First-principles data

We ran PBEsol on In2Pb (C2/m) and found that its lowest zone-center optical phonon frequency (negative if imaginary) is 40.08 cm-1. When SiS2 (Pna21) is calculated with DD-RSH-CAM, the calculated band gap is 4.84 eV. When CdZn3Se3Te (Pmm2) is calculated with PET-OMat-S (machine-learned potential), the Voigt–Reuss–Hill shear modulus is 22.26 GPa, the Hill-averaged Young's modulus is 57.95 GPa, the Poisson's ratio (Hill) is 0.301, the longitudinal wave velocity of the polycrystalline aggregate is 3.861 km/s, the vt (polycrystal) is 2.058 km/s and the Debye temperature derived from elastic moduli is 229.4 K. When SrCuZn2Sn (Imm2) is calculated with r²SCAN+rVV10+SOC, the calculated band gap is 0.00 eV. We ran HSE06 on GaAl5N6 (P3m1) and found that its calculated Eg^dir is 4.600 eV. When MoRu (P-6m2) is calculated with optB88-vdW, the resistivity–mean free path product in the basal plane is 5.378 10⁻¹⁶ Ω m² and the ρλ figure of merit for c-axis transport is 7.102 10⁻¹⁶ Ω m². When LaPtZnAl2 (I4mm) (on the lattice of SrPtZnAl2) is calculated with HSEsol+SOC, the calculated band gap is 0.00 eV. We ran HSE06 on Ca6Te2S3Se (C2) and found that its calculated band gap is 2.60 eV. When SrCdAgSn2 (I-4m2) is calculated with PET-OMat-S (machine-learned potential), the average volume per atom is 27.6 Å^3/atom. When La4Sc (R-3m) is calculated with HSE06, the calculated band gap is 0.00 eV. When Zr3Mo (Immm) is calculated with PBEsol, the lowest zone-center optical phonon frequency (negative if imaginary) is -51.75 cm-1. We ran PET-MAD-S 1.6 (machine-learned potential) on Sn3Ge5 (Cm) and found that its ΔHf is 0.05 eV per atom. We ran PBEsol on SO2 (Ima2) and found that its crystallographic density Dx is 1.484 g cm⁻³, its average nearest-neighbour interatomic distance is 1.451 Å, its lattice parameter a is 8.184 Å, its lattice constant b is 14.96 Å, its unit-cell edge length c is 4.682 Å and its avg. 1NN shell distance (S site) is 2.191 Å. In experiments on SO2 (phase not stated), the density is 1.9 g/cm³. When TiGeO4 (I-4m2) (-2.4% biaxial strain in the (110) plane) is calculated with SG4, the static εr is 17.2. When cristobalite-type GeO2 (P41212) (+2.25% uniaxial strain along [100], other dimensions held) is calculated with HSE06, the calculated band gap is 5.52 eV. In the lab, unstrained GeO2 (rutile, P42/mnm) shows a band gap of 4.68 eV. We ran r2SCAN on Sr2HfAlO6 (Fm-3m) and found that its ΔHf is -3.32 eV per atom.